Calculations on Ta7Mo in P4/mmm, no. 123 ((001)-plane biaxial strain: +1%) with r2SCAN (remark: doubtful) yield an E(ε) − E(0) of 2.473 meV atom⁻¹.